GGA-PBEsol gives perovskite-phase KTaO3 with Na occupying 4 of the K sites in 8 formula units (one quasi-random cell, stress-free, space group Pmmm, pseudocubic axes a ≤ b ≤ c, single domain at 0 K and fixed strain) (remark: the same calculation in r2SCAN+rVV10 missed its lab check; functionals give different space groups; the soft mode is very sensitive to the pseudopotentials) a permittivity between fields of ±1 MV/cm (along b) of 192, a polarization induced by 1 MV/cm (along b) of 16.95 μC/cm² and an energy density stored at 1 MV/cm (along b) of 5.32 J/cm³.
DFT-LDA gives rock-salt SrO with 8 Ba for Sr in 16 formula units (one quasi-random cell, stress-free, space group P1, pseudocubic axes a ≤ b ≤ c, single domain at 0 K and fixed strain) (remark: not checked against measurements; the cell is polar, so this may be a frozen ferroelectric's response) a permittivity between fields of ±1 MV/cm (along c) of 64.4, a polarization induced by 1 MV/cm (along c, in the stiffer sense) of 5.17 μC/cm², an energy density stored at 1 MV/cm (along c, in the stiffer sense) of 2.25 J/cm³, a polarization induced by 1 MV/cm (along c, in the softer sense) of 6.07 μC/cm² and an energy density stored at 1 MV/cm (along c, in the softer sense) of 2.75 J/cm³.
r2SCAN+rVV10 with PBEsol's Born charges and ε∞ predicts that the 8-formula-unit BaTiO3 perovskite supercell with 3 La substituted for Ba and 3 Al for Ti (one special quasirandom structure, relaxed to σ = 0, space group Cm, pseudocubic a ≤ b ≤ c, single-domain, T = 0 K, constant strain) (remark: this method missed its lab check; the cell is polar, so this may be a frozen ferroelectric's response) has a permittivity between fields of ±1 MV/cm (along c) of 122, a polarization induced by 1 MV/cm (along c, in the stiffer sense) of 10.05 μC/cm², an energy density stored at 1 MV/cm (along c, in the stiffer sense) of 3.94 J/cm³, a polarization induced by 1 MV/cm (along c, in the softer sense) of 11.33 μC/cm² and an energy density stored at 1 MV/cm (along c, in the softer sense) of 4.33 J/cm³.
DFT-LDA gives a (101) superlattice of rutile TiO2 and HfO2 (1 and 3 cation planes in turn, stress-free, space group Pc, the ideal rutile cell's axes, single domain at 0 K and fixed strain) (remark: the same calculation in r2SCAN+rVV10 missed its lab check; the cell is polar, so this may be a frozen ferroelectric's response; undoped rutile TiO2 comes out much too soft) a permittivity between fields of ±1 MV/cm (normal to the layers) of 34.4, a polarization induced by 1 MV/cm (normal to the layers, in the stiffer sense) of 2.95 μC/cm², an energy density stored at 1 MV/cm (normal to the layers, in the stiffer sense) of 1.48 J/cm³, a polarization induced by 1 MV/cm (normal to the layers, in the softer sense) of 2.96 μC/cm² and an energy density stored at 1 MV/cm (normal to the layers, in the softer sense) of 1.48 J/cm³.
DFT-LDA gives the 8-formula-unit BaTiO3 perovskite supercell with 1 La substituted for Ba and 1 N for O (Cm symmetry, lowest in energy of the configurations tested, zero-stress cell, axes apc ≤ bpc ≤ cpc, single domain at constant strain and 0 K) (remark: the same calculation in r2SCAN+rVV10 missed its lab check; seems to include a switch that may be irreversible; the cell is polar, so this may be a frozen ferroelectric's response) a permittivity between fields of ±1 MV/cm (along b) of 223, a polarization induced by 1 MV/cm (along b, in the stiffer sense) of 8.90 μC/cm², an energy density stored at 1 MV/cm (along b, in the stiffer sense) of 3.88 J/cm³, a polarization induced by 1 MV/cm (along b, in the softer sense) of 30.42 μC/cm² and an energy density stored at 1 MV/cm (along b, in the softer sense) of 8.59 J/cm³.
DFT-LDA gives a (111) SrZrO3/BaZrO3 perovskite SL (alternating 2 and 2 cation layers, zero-stress cell, space group P-1, pseudocubic axes a ≤ b ≤ c, single domain, 0 K, constant strain) (remark: not checked against measurements) a permittivity between fields of ±1 MV/cm (normal to the layers) of 47.6, a polarization induced by 1 MV/cm (normal to the layers) of 4.12 μC/cm² and an energy density stored at 1 MV/cm (normal to the layers) of 2.07 J/cm³.
r2SCAN+rVV10 with PBEsol's Born charges and ε∞ predicts that TiO2:B,H (rutile, 1 B_Ti + 1 H_i in 16 f.u.) (lowest in energy of the configurations sampled, zero-stress P1 structure, undistorted rutile axes a ≤ b, monodomain at 0 K with strain held fixed) (remark: this method missed its lab check; the rutile cell can't hold a distortion that may lower it; the cell is polar, so this may be a frozen ferroelectric's response; undoped rutile TiO2 comes out much too soft) has a permittivity between fields of ±1 MV/cm (along c) of 154, a polarization induced by 1 MV/cm (along c, in the stiffer sense) of 13.42 μC/cm², an energy density stored at 1 MV/cm (along c, in the stiffer sense) of 6.39 J/cm³, a polarization induced by 1 MV/cm (along c, in the softer sense) of 13.67 μC/cm² and an energy density stored at 1 MV/cm (along c, in the softer sense) of 6.53 J/cm³.
DFT-LDA gives the 8-formula-unit BaTiO3 perovskite supercell with 1 Nd substituted for Ba and 1 Al for Ti (one SQS supercell relaxed to zero stress, R3m symmetry, apc ≤ bpc ≤ cpc, monodomain, fixed-strain response at T = 0 K) (remark: the same calculation in r2SCAN+rVV10 missed its lab check; seems to include a switch that may be irreversible; the cell is polar, so this may be a frozen ferroelectric's response) a permittivity between fields of ±1 MV/cm (along c) of 193, a polarization induced by 1 MV/cm (along c, in the stiffer sense) of 8.21 μC/cm², an energy density stored at 1 MV/cm (along c, in the stiffer sense) of 3.58 J/cm³, a polarization induced by 1 MV/cm (along c, in the softer sense) of 25.84 μC/cm² and an energy density stored at 1 MV/cm (along c, in the softer sense) of 8.01 J/cm³.
r2SCAN+rVV10 with PBEsol's Born charges and ε∞ predicts that Sr5Ti4O13 in the Ruddlesden-Popper structure with 2 substitutional Sn on the Ti sublattice per 2-formula-unit cell (lowest arrangement found, stress-free, space group Aea2, the ideal Ruddlesden-Popper cell's axes a ≤ b, single domain at 0 K and fixed strain) (remark: this method missed its lab check; functionals disagree on whether it's polar; its symmetry isn't settled) has a permittivity between fields of ±1 MV/cm (along b) of 133, a polarization induced by 1 MV/cm (along b) of 11.73 μC/cm² and an energy density stored at 1 MV/cm (along b) of 4.05 J/cm³.
GGA-PBEsol gives Mg-substituted rocksalt CaO (2 Mg_Ca per 16-f.u. cell) (one quasi-random cell, stress-free, space group Fmmm, pseudocubic axes a ≤ b ≤ c, single domain at 0 K and fixed strain) (remark: not checked against measurements) a permittivity between fields of ±1 MV/cm (along c) of 18.1, a polarization induced by 1 MV/cm (along c) of 1.51 μC/cm² and an energy density stored at 1 MV/cm (along c) of 0.76 J/cm³.
GGA-PBEsol gives TiO2:Nd,H (rutile, 1 Nd_Ti + 1 H_i in 16 f.u.) (lowest in energy of the configurations sampled, zero-stress P1 structure, undistorted rutile axes a ≤ b, monodomain at 0 K with strain held fixed) (remark: the same calculation in r2SCAN+rVV10 missed its lab check; the rutile cell is partly reconstructed; the rutile cell can't hold a distortion that may lower it; seems to include a switch that may be irreversible; the cell is polar, so this may be a frozen ferroelectric's response; undoped rutile TiO2 comes out much too soft) a permittivity between fields of ±1 MV/cm (along c) of 326, a polarization induced by 1 MV/cm (along c, in the stiffer sense) of 15.91 μC/cm², an energy density stored at 1 MV/cm (along c, in the stiffer sense) of 6.95 J/cm³, a polarization induced by 1 MV/cm (along c, in the softer sense) of 41.61 μC/cm² and an energy density stored at 1 MV/cm (along c, in the softer sense) of 16.40 J/cm³.
DFT-LDA gives the 8-formula-unit SrTiO3 perovskite supercell with 1 Na substituted for Sr and 1 Nb for Ti (one special quasirandom structure, relaxed to σ = 0, space group Cm, pseudocubic a ≤ b ≤ c, single-domain, T = 0 K, constant strain) (remark: the same calculation in r2SCAN+rVV10 missed its lab check; seems to include a switch that may be irreversible; the cell is polar, so this may be a frozen ferroelectric's response; omits the quantum motion that keeps real SrTiO3 non-polar) a permittivity between fields of ±1 MV/cm (along c) of 212, a polarization induced by 1 MV/cm (along c, in the stiffer sense) of 10.24 μC/cm², an energy density stored at 1 MV/cm (along c, in the stiffer sense) of 4.47 J/cm³, a polarization induced by 1 MV/cm (along c, in the softer sense) of 27.12 μC/cm² and an energy density stored at 1 MV/cm (along c, in the softer sense) of 9.10 J/cm³.
DFT-LDA gives a perovskite SrZrO3 supercell of 8 formula units with 1 Sr vacancy and 1 O vacancy (most stable configuration found, fully relaxed, Pm symmetry, pseudocubic a ≤ b ≤ c, clamped single-domain values at 0 K) (remark: not checked against measurements) a permittivity between fields of ±1 MV/cm (along c) of 29.2, a polarization induced by 1 MV/cm (along c) of 2.49 μC/cm² and an energy density stored at 1 MV/cm (along c) of 1.25 J/cm³.
DFT-LDA gives rock-salt MgO:Zr with 2 Zr substituting for Mg and 2 Mg vacancies, 16 formula units (lowest-energy ordering found, zero-stress cell, space group C2/m, pseudocubic lattice parameters a ≤ b ≤ c, single domain at 0 K under fixed strain) (remark: not checked against measurements; r2SCAN+rVV10 misses the rise in permittivity seen in real (Be,Mg)O films) a permittivity between fields of ±1 MV/cm (along c) of 13.7, a polarization induced by 1 MV/cm (along c) of 1.13 μC/cm² and an energy density stored at 1 MV/cm (along c) of 0.57 J/cm³.
GGA-PBEsol predicts that Sr4Ti3O10 in the Ruddlesden-Popper structure with 4 substitutional Ba on the Sr sublattice per 2-formula-unit cell (lowest arrangement found, stress-free, space group Fmm2, the ideal Ruddlesden-Popper cell's axes a ≤ b, single domain at 0 K and fixed strain) (remark: the same calculation in r2SCAN+rVV10 missed its lab check; functionals disagree on whether it's polar; seems to include a switch that may be irreversible; the cell is polar, so this may be a frozen ferroelectric's response) has a permittivity between fields of ±1 MV/cm (along b) of 206, a polarization induced by 1 MV/cm (along b, in the stiffer sense) of 8.57 μC/cm², an energy density stored at 1 MV/cm (along b, in the stiffer sense) of 3.55 J/cm³, a polarization induced by 1 MV/cm (along b, in the softer sense) of 27.82 μC/cm² and an energy density stored at 1 MV/cm (along b, in the softer sense) of 3.80 J/cm³.
GGA-PBEsol predicts that the 8-formula-unit BaTiO3 perovskite supercell with 1 Na substituted for Ba and 1 Nb for Ti (one SQS supercell relaxed to zero stress, R3m symmetry, apc ≤ bpc ≤ cpc, monodomain, fixed-strain response at T = 0 K) (remark: the same calculation in r2SCAN+rVV10 missed its lab check; the cell is polar, so this may be a frozen ferroelectric's response) has a permittivity between fields of ±1 MV/cm (along c) of 74.6, a polarization induced by 1 MV/cm (along c, in the stiffer sense) of 5.12 μC/cm², an energy density stored at 1 MV/cm (along c, in the stiffer sense) of 2.41 J/cm³, a polarization induced by 1 MV/cm (along c, in the softer sense) of 7.92 μC/cm² and an energy density stored at 1 MV/cm (along c, in the softer sense) of 4.28 J/cm³.
GGA-PBEsol predicts that a periodic anatase TiO2/SnO2 (100) heterostructure (3 and 1 cation planes in turn, stress-free, space group Pmma, the ideal anatase cell's axes, single domain at 0 K and fixed strain) (remark: the same calculation in r2SCAN+rVV10 missed its lab check) has a permittivity between fields of ±1 MV/cm (normal to the layers) of 60.4, a polarization induced by 1 MV/cm (normal to the layers) of 5.26 μC/cm² and an energy density stored at 1 MV/cm (normal to the layers) of 2.55 J/cm³.
DFT-LDA predicts that BaTiO3 (perovskite, 8 f.u.) with In-for-Ti substitution (×2) and O vacancy (×1) (0 K clamped monodomain response, lowest-energy atomic arrangement found, zero-stress geometry in P1, axes apc ≤ bpc ≤ cpc) (remark: the same calculation in r2SCAN+rVV10 missed its lab check; seems to include a switch that may be irreversible; the cell is polar, so this may be a frozen ferroelectric's response) has a permittivity between fields of ±1 MV/cm (along c) of 94.7, a polarization induced by 1 MV/cm (along c, in the stiffer sense) of 2.95 μC/cm², an energy density stored at 1 MV/cm (along c, in the stiffer sense) of 1.40 J/cm³, a polarization induced by 1 MV/cm (along c, in the softer sense) of 13.63 μC/cm² and an energy density stored at 1 MV/cm (along c, in the softer sense) of 1.43 J/cm³.
GGA-PBEsol gives a coherent rutile TiO2/GeO2 multilayer with periodic (101) stacking (repeated bilayer of 2 and 2 cation planes, free of stress, P21/c structure, ideal rutile basis, constant-strain monodomain values at 0 K) (remark: the same calculation in r2SCAN+rVV10 missed its lab check; undoped rutile TiO2 comes out much too soft) a permittivity between fields of ±1 MV/cm (normal to the layers) of 25.2, a polarization induced by 1 MV/cm (normal to the layers) of 2.14 μC/cm² and an energy density stored at 1 MV/cm (normal to the layers) of 1.07 J/cm³.
GGA-PBEsol gives (Zn + Sb)-doped rutile TiO2 (12-f.u. cell, Ti sites substituted with 2 Zn and 4 Sb) (lowest arrangement found, stress-free, space group Cmmm, the ideal rutile cell's axes a ≤ b, single domain at 0 K and fixed strain) (remark: the same calculation in r2SCAN+rVV10 missed its lab check; undoped rutile TiO2 comes out much too soft) a permittivity between fields of ±1 MV/cm (along c) of 43.9, a polarization induced by 1 MV/cm (along c) of 3.80 μC/cm² and an energy density stored at 1 MV/cm (along c) of 1.89 J/cm³.
r2SCAN+rVV10 with PBEsol's Born charges and ε∞ gives (Y + W)-doped rutile TiO2 (16-f.u. cell, Ti sites substituted with 2 Y and 1 W) (lowest in energy of the configurations sampled, zero-stress P1 structure, undistorted rutile axes a ≤ b, monodomain at 0 K with strain held fixed) (remark: this method missed its lab check; the rutile cell can't hold a distortion that may lower it; the cell is polar, so this may be a frozen ferroelectric's response; undoped rutile TiO2 comes out much too soft) a permittivity between fields of ±1 MV/cm (along b) of 165, a polarization induced by 1 MV/cm (along b, in the stiffer sense) of 11.15 μC/cm², an energy density stored at 1 MV/cm (along b, in the stiffer sense) of 5.55 J/cm³, a polarization induced by 1 MV/cm (along b, in the softer sense) of 17.82 μC/cm² and an energy density stored at 1 MV/cm (along b, in the softer sense) of 9.95 J/cm³.
r2SCAN+rVV10 with PBEsol's Born charges and ε∞ gives (Al, Nb) co-doped Ruddlesden-Popper Sr5Ti4O13 (1 Al and 1 Nb on Ti sites per 2 formula units) (lowest-energy ordering found, zero-stress cell, space group C2, in-plane axes of the ideal RP cell labeled a ≤ b, single domain at 0 K under fixed strain) (remark: this method missed its lab check) a permittivity between fields of ±1 MV/cm (along a) of 104, a polarization induced by 1 MV/cm (along a) of 9.12 μC/cm² and an energy density stored at 1 MV/cm (along a) of 4.06 J/cm³.
GGA-PBEsol gives rock-salt MgO:Ga with 4 Ga substituting for Mg and 2 Mg vacancies, 16 formula units (lowest-energy ordering found, zero-stress cell, space group C2/m, pseudocubic lattice parameters a ≤ b ≤ c, single domain at 0 K under fixed strain) (remark: not checked against measurements; r2SCAN+rVV10 misses the rise in permittivity seen in real (Be,Mg)O films) a permittivity between fields of ±1 MV/cm (along c) of 24.9, a polarization induced by 1 MV/cm (along c) of 2.12 μC/cm² and an energy density stored at 1 MV/cm (along c) of 1.05 J/cm³.